Computed values

We ran r²SCAN on Ce1 Rh1 Si1 (space group Pnma, No. 62) and found that its ⟨q_Bader⟩(Ce) is 1.28 e, its ⟨q_Bader⟩(Rh) is -1.08 e and its ⟨q_Bader⟩(Si) is -0.20 e.
When Cu1 Ge2 Sr1 (space group Cmcm, No. 63) is calculated with r²SCAN, the ρλ along the worst axis is 42.7 ×10⁻¹⁶ Ω m².
We ran r²SCAN on O5 Rb5 Sb1 (space group C2/c, No. 15) and found that its shortest Sb–O distance is 1.96 angstrom and its shortest Rb–O distance is 2.70 angstrom.
When H1 O1 V1 (space group F-43m, No. 216) is calculated with r2SCAN + SOC, the net spin magnetization is 0.94 T.
We ran r²SCAN on YbAg2 (space group Imma) and found that its volume-specific absorption cross-section σ_abs/V of a small sphere in H₂O (400–700 nm) is 25 μm²/μm³ and its volume-specific absorption cross-section σ_abs/V of a small sphere in H₂O (700–1350 nm) is 4.9 μm²/μm³.
When As1 S1 Sn4 Te2 (space group P2/m, No. 10) is calculated with r2SCAN+rVV10, the ρλ along the worst axis is 24.1 ×10⁻¹⁶ Ω m².
We ran r2SCAN+U on Ba2 Gd1 Np1 O6 (space group Fm-3m, No. 225) and found that its magnetic moment is 0.9 μB per atom.
When Li3 O6 Sc2 V1 (space group P-1, No. 2) is calculated with HSE06, the maximum absolute site-projected moment within V spheres is 1.52 μ_B.
When Ba1 La1 Mg1 O6 Ta1 (space group F-43m, No. 216) is calculated with r²SCAN, the shortest Ta–O distance is 1.98 angstrom, the shortest Mg–O distance is 2.05 angstrom, the shortest Ba–O distance is 2.85 angstrom and the shortest La–O distance is 2.85 angstrom.
We ran r2SCAN+rVV10 on Bi5 Ga1 Sr2 (space group I4mm, No. 107) and found that its strontium electric field gradient (Vzz) is -1.84 ×10²¹ V/m², its quadrupole asymmetry parameter for strontium is 0.87, its Sr quadrupolar coupling magnitude is 13.6 MHz, its max. NQR freq. (Sr) is 2.12 MHz, its gallium electric field gradient (Vzz) is 1.45 ×10²¹ V/m² and its quadrupole asymmetry parameter for gallium is 0.00.
When Ac2 Hf3 K2 O10 (space group I4/mmm, No. 139) is calculated with r2SCAN shifted to the HSE06 gap, the ordinary index no at 589 nm (E ⊥ c) is 1.93 and the index of refraction along c at a wavelength of 589 nm is 1.97.
We ran r2SCAN+rVV10 shifted to the HSE06 gap on Cu2MnGeTe4 (space group I-42m) and found that its static index of refraction (electronic only) is 3.46, its optical permittivity ε_opt is 12.0, its refractive index n (λ = 589 nm) is 3.08, its optical birefringence (λ → ∞) is 0.214, its birefringence at 589 nm is 0.175 and its absorption threshold for vertical transitions at α = 1 μm⁻¹ is 0.89 eV.
We ran r²SCAN on Al6 Zn1 (space group Cmcm, No. 63) and found that its shortest Zn–Al distance is 2.51 angstrom and its NN Al–Al separation is 2.69 angstrom.
We ran r²SCAN on Cs2 O7 Rb2 V2 (space group C2/m, No. 12) and found that its O 2p electron count per atom (filled states) is 4.9 and its mean energy of the filled oxygen 2p states measured from the valence band edge is -1.47 eV.
We ran r²SCAN on O1 S2 Yb2 (space group P21/c, No. 14) and found that its S 3p electron count per atom (filled states) is 4.6 and its occupied S 3p band centre relative to EF is -1.96 eV.
We ran r2SCAN+rVV10 on calcium perrhenate (space group P-3m1, No. 164) and found that its electron eff. mass (ab plane) is 1.9 mₑ and its c-axis electron effective mass is 2.6 mₑ.
We ran r²SCAN on RbAcCr2O8 (space group P-3m1) and found that its Rb 4p electron count per atom (filled states) is 6.0, its mean energy of the filled rubidium 4p states measured from the valence band edge is -8.02 eV, its Cr 3d electron count per atom (filled states) is 3.9, its mean energy of the filled chromium 3d states measured from the valence band edge is -3.28 eV, its Ac 6d electron count per atom (filled states) is 0.9 and its mean energy of the filled actinium 6d states measured from the valence band edge is -2.45 eV.
We ran r²SCAN on Fe3 Nb2 Ni1 (space group P63/mmc, No. 194) and found that its hyperbolic spectral bandwidth Δ(ħω) is 0.00 eV and its average interband dielectric loss factor ε″ over the 800–2500 nm band is 68.
When Ba4 Ge1 I2 S1 (space group P2/m, No. 10) is calculated with r2SCAN+rVV10, the Drude plasma energy ħΩ_p is 0.26 eV, the √⟨v_F²⟩ is 1.73 ×10⁵ m/s, the lowest Drude plasma frequency is 0.19 eV, the largest intraband plasma frequency is 0.35 eV and the ρ × λ (best axis) is 805 ×10⁻¹⁶ Ω m².
We ran HSE06 on Fe4 La5 Ni1 O15 (space group C2/m, No. 12) and found that its maximum absolute site-projected moment within Fe spheres is 3.97 μ_B and its maximum absolute site-projected moment within Ni spheres is 1.47 μ_B.
When Hf4Nb2Sn3C3 (space group C2/c) is calculated with r²SCAN, the orbital-resolved DOS at EF for Hf 5d (eV⁻¹ per Hf atom) is 0.46, the orbital-resolved DOS at EF for Nb 4d (eV⁻¹ per Nb atom) is 0.72, the orbital-resolved DOS at EF for Sn 5s (eV⁻¹ per Sn atom) is 0.035, the orbital-resolved DOS at EF for Sn 5p (eV⁻¹ per Sn atom) is 0.21 and the orbital-resolved DOS at EF for C 2p (eV⁻¹ per C atom) is 0.076.
When rubidium triborate (space group P212121, No. 19) is calculated with r²SCAN, the Rb 4p electron count per atom (filled states) is 6.0, the mean energy of the filled rubidium 4p states measured from the valence band edge is -8.40 eV, the B 2p electron count per atom (filled states) is 1.1, the mean energy of the filled boron 2p states measured from the valence band edge is -4.74 eV, the O 2p electron count per atom (filled states) is 4.9 and the mean energy of the filled oxygen 2p states measured from the valence band edge is -2.70 eV.
When Ge1 Li2 Pd3 (space group P-3m1, No. 164) is calculated with r²SCAN, the DOS at EF is 0.54 per eV per atom.
When Cl6 Cs4 V1 (space group P4/mnc, No. 128) is calculated with r2SCAN+U+rVV10, the calculated energy band gap is 3.2 eV.
When In2 S1 Ti6 (space group P-62m, No. 189) is calculated with r²SCAN, the shortest Ti–S distance is 2.44 angstrom and the shortest Ti–In distance is 2.87 angstrom.
We ran r²SCAN on Cu1 Sn4 Sr2 Zn3 (space group P-4m2, No. 115) and found that its orbital-resolved DOS at EF for Sr 4d (eV⁻¹ per Sr atom) is 0.27, its orbital-resolved DOS at EF for Cu 3d (eV⁻¹ per Cu atom) is 0.13, its orbital-resolved DOS at EF for Zn 3d (eV⁻¹ per Zn atom) is 0.011, its orbital-resolved DOS at EF for Sn 5s (eV⁻¹ per Sn atom) is 0.044 and its orbital-resolved DOS at EF for Sn 5p (eV⁻¹ per Sn atom) is 0.42.
When At3 Cd1 (space group C2, No. 5) is calculated with r2SCAN+rVV10, the energy above the convex hull is 26 meV atom⁻¹, the theoretical density is 7.02 g/cm^3 and the DFT+SOC formation energy is -0.287 eV per atom.
When Am1 Cl18 K1 Nb6 (space group R3, No. 146) is calculated with r2SCAN+rVV10, the μ_0M_s is 0.12 T and the spin polarization ratio at the Fermi level is 80 %.
We ran r2SCAN+U on Ca8Mn5Ti3O24 (space group P4/mmm) and found that its μ_0M_s is 0.081 T.
We ran r²SCAN on Bi1 H1 La1 Li1 (space group P4/nmm, No. 129) and found that its formation energy per atom is -0.9 eV per atom.
We ran r2SCAN+rVV10 shifted to the HSE06 gap on Cs3Sr2PaSe6 (space group C2/m) and found that its static index of refraction (electronic only) is 2.14, its optical permittivity ε_opt is 4.59, its refractive index n (λ = 589 nm) is 2.26, its optical birefringence (λ → ∞) is 0.025, its birefringence at 589 nm is 0.038 and its Abbe no. is 11.
We ran r2SCAN+U+rVV10 on Cl8 Fe2 Tl1 (space group C2/m, No. 12) and found that its magnitude of ms(Tl) with SOC is 0.21 μ_B and its magnitude of ms(Fe) with SOC is 3.82 μ_B.